First-principles data

Task: estimate the HSE result for a neutral vacant phosphorus site (site 1 of 2) in Al4NP3 (No. 38) (32-site supercell, all Δμ = 0 relative to the elemental phases) (remark: doubtful: it includes the strain energy of another functional's geometry).
Answer: defect formation enthalpy ΔH_f 3.20 eV

Q: What does r2SCAN+SOC give for a neutral vacant hafnium site in HfZr3Sb2P2 (No. 156) (32-site supercell, all Δμ = 0 relative to the elemental phases) (remark: doubtful: it includes the strain energy of another functional's geometry)?
A: The defect formation enthalpy ΔH_f is 3.29 eV.

Task: estimate the r2SCAN+SOC result for a neutral vacant silicon site (site 2 of 3) in ordered Ge0.75Si0.25 (No. 143) (supercell size: 72 atoms, chemical potential limit: Ge-rich) (remark: doubtful: it includes the strain energy of another functional's geometry).
Answer: defect formation enthalpy ΔH_f 2.67 eV

Task: estimate the rSCAN result for a neutral vacant antimony site in Pd3Sb2S2 (No. 199) (28-site supercell, all Δμ = 0 relative to the elemental phases) (remark: doubtful: it includes the strain energy of another functional's geometry).
Answer: defect formation enthalpy ΔH_f 0.51 eV

Task: estimate the HSE result for a neutral gold-on-scandium antisite (14-fold site) in Sc4AuAg2In (No. 166) (32-site supercell, all Δμ = 0 relative to the elemental phases) (remark: doubtful: it includes the strain energy of another functional's geometry).
Answer: defect formation enthalpy ΔH_f 0.36 eV

Task: estimate the mBEEF result for a neutral vacant niobium site in NbRhNi4 (No. 216) (24-site supercell, all Δμ = 0 relative to the elemental phases) (remark: doubtful: it includes the strain energy of another functional's geometry).
Answer: defect formation enthalpy ΔH_f 4.64 eV

Task: estimate the r2SCAN+SOC result for a neutral vacant indium site (site 1 of 8) in In8N3Sb5 (No. 8) (48-site supercell, all Δμ = 0 relative to the elemental phases) (remark: doubtful: it includes the strain energy of another functional's geometry).
Answer: defect formation enthalpy ΔH_f 0.90 eV

Q: What does PET-OMat-S (machine-learned potential) give for a neutral vacant indium site in InGa2AlAs4 (No. 12) (32-site supercell, all Δμ = 0 relative to the elemental phases)?
A: The defect formation enthalpy ΔH_f is 0.91 eV.

Task: estimate the r2SCAN+D3(BJ)-ATM result for a neutral vacant oxygen site (site 2 of 4) in TiRu3O8 (No. 10) (48-site supercell, all Δμ = 0 relative to the elemental phases).
Answer: defect formation enthalpy ΔH_f 3.23 eV

Q: What does TPSS give for a neutral vacant silicon site (next to 4 Si) in ordered Ge0.375Si0.625 (No. 121) (supercell size: 64 atoms, chemical potential limit: Ge-rich) (remark: doubtful: it includes the strain energy of another functional's geometry)?
A: The defect formation enthalpy ΔH_f is 3.45 eV.

Task: estimate the r²SCAN result for a neutral molybdenum-on-niobium antisite (site 2 of 3) in Nb2MoN3 (No. 187) (48-site supercell, all Δμ = 0 relative to the elemental phases).
Answer: defect formation enthalpy ΔH_f 2.02 eV

Task: estimate the PET-MAD-S 1.6 (machine-learned potential) result for a neutral Te vacancy (3-fold site) in Cs2CaCd2Te4 (C2/m) (36-atom cell, from the pure elements).
Answer: defect formation enthalpy ΔH_f 2.60 eV

Task: estimate the GGA-PBEsol result for a neutral vacant titanium site (next to 10 Al and 2 Ti) in Ti4NiAl7 (No. 71) (36-site supercell, all Δμ = 0 relative to the elemental phases).
Answer: defect formation enthalpy ΔH_f 2.55 eV

Task: estimate the MACE-MPA-0 (machine-learned potential) result for a neutral vacant silver site (3-fold site) in Ag5PS4Cl2 (No. 8) (36-site supercell, all Δμ = 0 relative to the elemental phases).
Answer: defect formation enthalpy ΔH_f 0.12 eV

Q: What does HSE give for a neutral nickel-on-titanium antisite in Ti6Ni7Al16 (No. 225) (29-site supercell, all Δμ = 0 relative to the elemental phases) (remark: doubtful: it includes the strain energy of another functional's geometry)?
A: The defect formation enthalpy ΔH_f is 1.13 eV.

Task: estimate the HSE06+D3(BJ) result for a neutral oxygen interstitial in ordered Hf0.75Ti0.25Se2 (No. 166) (24-site supercell, all Δμ = 0 relative to the elemental phases) (remark: doubtful: it includes the strain energy of another functional's geometry).
Answer: defect formation enthalpy ΔH_f -1.82 eV

Task: estimate the HSE06+D3(BJ) result for a neutral hydrogen interstitial in Mg2Ga2S5 (No. 164) (36-site supercell, all Δμ = 0 relative to the elemental phases) (remark: doubtful: it includes the strain energy of another functional's geometry).
Answer: defect formation enthalpy ΔH_f 2.01 eV

Task: estimate the MACE-MPA-0 (machine-learned potential) result for a neutral titanium-on-zirconium antisite in ordered Zr0.2Ti0.8Fe (No. 123) (40-site supercell, all Δμ = 0 relative to the elemental phases).
Answer: defect formation enthalpy ΔH_f -0.33 eV

Task: estimate the HSE result for a neutral vacant yttrium site (next to 3 P and 3 S) in Y8P3S4 (No. 12) (30-site supercell, all Δμ = 0 relative to the elemental phases) (remark: doubtful: it includes the strain energy of another functional's geometry).
Answer: defect formation enthalpy ΔH_f 3.43 eV

Task: estimate the rev-vdW-DF2 result for a neutral vacant fluorine site (site 2 of 2) in CsPd2F5 (No. 15) (32-site supercell, all Δμ = 0 relative to the elemental phases) (remark: doubtful: it includes the strain energy of another functional's geometry).
Answer: defect formation enthalpy ΔH_f 2.57 eV

Q: What does PET-MAD-S 1.6 (machine-learned potential) give for a neutral In vacancy (next to 4 In, 7 Mg and 1 Zn) in Mg4ZnIn5 (P-1) (30-atom cell, from the pure elements)?
A: The defect formation enthalpy ΔH_f is 0.69 eV.

Q: What does HSE give for a neutral vacant zirconium site in ZrNbW4 (No. 216) (24-site supercell, all Δμ = 0 relative to the elemental phases) (remark: doubtful: it includes the strain energy of another functional's geometry)?
A: The defect formation enthalpy ΔH_f is 6.31 eV.

Task: estimate the rVV10 result for a neutral W vacancy (next to 6 S) in W3MoS6Se2 (P-6m2) (36-atom cell, from the pure elements).
Answer: defect formation enthalpy ΔH_f 4.99 eV

Task: estimate the LDA result for a neutral vacant copper site in pyrite-type CuS2 (supercell size: 24 atoms, chemical potential limit: S-rich) (remark: doubtful: it includes the strain energy of another functional's geometry).
Answer: defect formation enthalpy ΔH_f 0.27 eV

Q: What does r²SCAN give for a neutral palladium-on-gallium antisite in ordered PdGa0.25Al0.75 (No. 146) (32-site supercell, all Δμ = 0 relative to the elemental phases)?
A: The defect formation enthalpy ΔH_f is 1.26 eV.

Task: estimate the MACE-MPA-0 (machine-learned potential) result for a neutral germanium-on-silicon antisite (next to 1 Ge and 3 Sn) in ordered Sn0.25Si0.25Ge0.5 (No. 156) (32-site supercell, all Δμ = 0 relative to the elemental phases).
Answer: defect formation enthalpy ΔH_f -0.18 eV

Task: estimate the SevenNet-0 (machine-learned potential) result for a neutral vacant cobalt site (site 2 of 4) in TaNbW2Co8 (No. 156) (36-site supercell, all Δμ = 0 relative to the elemental phases).
Answer: defect formation enthalpy ΔH_f 1.38 eV

Task: estimate the r²SCAN result for a neutral vacant aluminum site (site 2 of 2) in montebrasite (LiHAlPO5) (36-site supercell, all Δμ = 0 relative to the elemental phases).
Answer: defect formation enthalpy ΔH_f 14.14 eV

Task: estimate the r²SCAN result for a neutral vacant oxygen site in MgLa2FeO6 (No. 148) (40-site supercell, all Δμ = 0 relative to the elemental phases).
Answer: defect formation enthalpy ΔH_f 2.18 eV

Q: What does r2SCAN+rVV10 give for a neutral nickel-on-yttrium antisite in C15b MgYNi4 (24-site supercell, all Δμ = 0 relative to the elemental phases)?
A: The defect formation enthalpy ΔH_f is 2.75 eV.

Q: What does r²SCAN give for a neutral oxygen interstitial in Pt2Pd9Ag (No. 123) (24-site supercell, all Δμ = 0 relative to the elemental phases)?
A: The defect formation enthalpy ΔH_f is 1.05 eV.

Q: What does r2SCAN+D3(BJ)-ATM give for a neutral vacant scandium site (site 1 of 3) in Sc5GaN6 (No. 47) (48-site supercell, all Δμ = 0 relative to the elemental phases)?
A: The defect formation enthalpy ΔH_f is 9.95 eV.